Calculated properties

[BLYP] LiInO2 (No. 122): electron effective mass = 0.34 m_e
[SevenNet-0 (machine-learned potential)] B3GaAs4 (P3m1), on the lattice of B3GaP4: lowest optical phonon frequency at Γ (imaginary shown as negative) = 32.60 1/cm
[rVV10] ZrHf2SSe5 (No. 156), -0.5% uniaxial deformation along [11-20]: lowest optical phonon frequency at Γ (imaginary shown as negative) = 18.13 1/cm
[DFT (PBEsol)] In2AlGaTeSe3 (No. 8): VRH shear modulus G = 15.34 GPa, Hill-averaged Young's modulus = 37.78 GPa, largest normal-mode wavenumber at the simulation cell's Brillouin-zone center = 385.6 1/cm, energy of mixing ΔE_mix (reference states: In2AlGaSe4 and In2AlGaTe4, both in space group Cm) = 8.613 meV per atom, Poisson's ratio (Voigt–Reuss–Hill average) = 0.232, isotropic aggregate V_P = 2.858 km s⁻¹
[PET-OMat-S (machine-learned potential)] K2Al2P2S (No. 12) (remark: without LO-TO splitting): highest Γ-point phonon frequency = 429 1/cm
[DFT (r2SCAN)] CdSnTe2 (No. 166): atomic volume = 30.1 Å^3/atom
[DFT-LDA] NbNi2 (No. 63), -0.8% isotropic strain within the (001) plane: average DOS within approximately ±0.2 eV of the Fermi level = 0.684 states/eV per atom
[hybrid DFT (HSE06)] WVSiGe (Pmm2): average DOS within approximately ±0.2 eV of the Fermi level = 0.425 states/eV per atom